Calculated properties

We ran rev-vdW-DF2 on the band of the symmetric N-C stretch of CH3 bonded to N (mixed with the rock of CH3 bonded to N; Si-N stretch of N bonded to two C and Si; one mode per cell) at the reacting site after the step SiMe3(NMe2) → SiMe3* + NMe2* on bare α-quartz SiO2(0001), closed by siloxane bridges (1.4 nm² cell) (remark: such values missed their lab check in r2SCAN+rVV10; the product may have lower forms) and found that its harmonic frequency is 990 cm⁻¹.
When the band of the antisymmetric deformation of CH3 bonded to C (mixed with the C-O stretch of O bonded to C and Ir; 9 modes per cell) at the reacting site after the step Si-H* + Ir(acac)3 → Si-Ir(acac)2* + Hacac on H-terminated Si(100)-(2×1) (one H per dimer atom) (1.2 nm² cell) is calculated with r2SCAN+rVV10 (remark: the product may have lower forms), the ω_harm (intensity-weighted mean) is 1457 cm⁻¹ and the harmonic frequency with H replaced by D is 1046 cm⁻¹.
We ran r2SCAN+rVV10 on the band of the Al-O stretch of O bonded to Al and two Zn (mixed with the skeletal bend at Zn bonded to four O; one mode per cell) at the reacting site before the step O-H* + O-AlCl2* → (O)2AlCl* + HCl (earlier: AlCl3 monomer binds at O-H and loses Cl as HCl) on amorphous InGaZnO4 surface with 6.9 OH groups per nm² (1.2 nm² cell) (remark: such values missed their lab check in r2SCAN+rVV10; one small patch, and a learned potential made the glass; other bonds also changed, which the equation doesn't show) and found that its harmonic frequency is 839 cm⁻¹ and its harmonic frequency with H replaced by D is 848 cm⁻¹.